At the PET-OMat-S (machine-learned potential) level, a neutral Pd-on-Mo antisite in MoPd4 (R-3m) (35-atom cell, Pd-rich) shows a formation energy E_f of -0.4 eV.

According to r²SCAN, a neutral Fe vacancy (site 4 of 4) in MnFe9Co2 (P4/mmm) (24-atom cell, from the pure elements) has a formation energy E_f of 3.1 eV.

At the r²SCAN level, a neutral C-on-As antisite in TiNbCAs (P-3m1) (32-atom cell, from the pure elements) shows a formation energy E_f of 2.5 eV.

According to r²SCAN, a neutral Pt vacancy in Ca2PtGe2 (C2/m) (30-atom cell, from the pure elements) has a formation energy E_f of 2.5 eV.

At the PBEsol level, the neutral point defect H_i in Y5SbBi4 (#71) (pure-element reservoirs, 30-atom supercell) shows a formation energy E_f of 0.7 eV.

According to LDA, the neutral point defect Te_S in In2GeSTe2 (#156) (pure-element reservoirs, 24-atom supercell) (remark: doubtful: it includes the strain energy of another functional's geometry) has a formation energy E_f of 0.2 eV.

According to r²SCAN+rVV10, the neutral point defect v_Pd (5-fold site) in Pd2BaGeAs (#139) (pure-element reservoirs, 30-atom supercell) has a formation energy E_f of 1.6 eV.

At the PET-OMat-S (machine-learned potential) level, the neutral point defect Hf_V in CoV3Hf2 (#166) (pure-element reservoirs, 24-atom supercell) shows a formation energy E_f of 0.9 eV.

According to BEEF-vdW, the neutral point defect v_Pd (site 2 of 3) in In3ZnPd4Ba2 (#21) (pure-element reservoirs, 30-atom supercell) (remark: doubtful: it includes the strain energy of another functional's geometry) has a formation energy E_f of 0.8 eV.

According to PBEsol, a neutral Pb-on-S antisite (site 3 of 3) in Pb7S3SeTe3 (Cm) (42-atom cell, from the pure elements) (remark: doubtful) has a formation energy E_f of 2.9 eV.

According to SOGGA, the neutral point defect v_Ge in PtPdCaGe2 (#119) (pure-element reservoirs, 25-atom supercell) (remark: doubtful: it includes the strain energy of another functional's geometry) has a formation energy E_f of 1.8 eV.

According to r²SCAN, the neutral point defect v_S (site 1 of 2) in Ge7S2SeTe4 (#8) (pure-element reservoirs, 42-atom supercell) (remark: doubtful: it includes the strain energy of another functional's geometry) has a formation energy E_f of 2.1 eV.

At the PBEsol level, a neutral Ag vacancy (site 3 of 3) in MgY4Ag5 (P4/mmm) (40-atom cell, from the pure elements) shows a formation energy E_f of 1.4 eV.

At the r²SCAN level, the neutral point defect v_Ca (site 1 of 3) in ordered Sr0.375Ca0.625 (#166) (supercell of 32 atoms, under calcium-rich conditions) shows a formation energy E_f of 1.3 eV.

At the r²SCAN level, a neutral Cd vacancy in CdO (Fm-3m) (32-atom cell, O-rich) shows a formation energy E_f of 2.1 eV.

At the PBEsol level, a neutral Ca-on-In antisite in CaCu4In (F-43m) (24-atom cell, from the pure elements) shows a formation energy E_f of 0.7 eV.